DFT results

According to PET-OMat-S (machine-learned potential), Hf5Ru4Co (P4/mmm) has a lowest optical phonon at the zone centre (negative if imaginary) of 44.69 cm⁻¹.

At the HSE level, a tetragonal NbCu₂Zn₃(110) slab (P4/mmm) (4.0-Å-thick slab) shows a density of states within about 0.2 eV of the Fermi level of 0.455 states/eV per atom.

According to AM05, the neutral Va_{Ca} defect (next to 2 Ca and 6 Mg) in rhombohedral Ca₄Mg₃ (R3̄) (supercell of 28 atoms) has a density of states within about 0.4 eV of the Fermi level of 0.925 states/eV per atom.

According to BEEF-vdW, a monoclinic Au₄Cu₂Zn₃(001) slab (C2/m) (5.9-Å-thick slab) has a work function of 4.85 eV.

At the GGA-PBEsol level, monoclinic Ti₃VC₂N₂ (Cm) shows a volume of 9.3 Å³/atom.

At the PET-MAD-S 1.6 (machine-learned potential) level, Ta2AgF12 (P-1) (remark: doubtful: it includes the strain energy of another functional's geometry) shows a formation energy of -3.04 eV/atom.

According to LDA, the As_{S} defect (site 2 of 3) in wurtz-stannite Ag₂CdGeS₄ (on 1 of 16 sublattice sites) (remark: doubtful: the moment doesn't fit the electron count, so bands are partly filled on this k-mesh) has a net spin moment of the cell of 0.779 μB and a largest spin moment on one atom of 0.384 μB.

At the EAM (force field) level, the (0001) surface of WCuAl (P3112) (4.2 Å film) shows a surface energy of 1.63 J/m2.